Calculated properties

At the DFT (PBEsol) level, the Vac_N^× defect (site 2 of 2) in Ti4CN3 (P-3m1, No. 164) (calculated in a cell of 32 atoms) shows a mean outward shift of the defect site's first shell of neighbours of 0.067 Å and a largest shift of a host atom of 0.084 Å.
At the DFT (PBE) level, the Vac_Au^× defect (next to 9 Au and 3 Sn) in Au5Sn (R32, No. 155) (calculated in a cell of 24 atoms) shows a mean outward shift of the defect site's first shell of neighbours of -0.060 Å and a largest shift of a host atom of 0.105 Å.
At the DFT (PBE) level, the Vac_Cd^× defect (site 3 of 3) in CdZnS2 (Pm, No. 6) (calculated in a cell of 24 atoms) shows a mean outward shift of the defect site's first shell of neighbours of -0.092 Å and a largest shift of a host atom of 0.192 Å.
At the DFT (PBEsol) level, the Vac_N^× defect (site 3 of 3) in Ga3AlN3P (P3m1, No. 156) (calculated in a cell of 32 atoms) shows a mean outward shift of the defect site's first shell of neighbours of -0.152 Å and a largest shift of a host atom of 0.499 Å.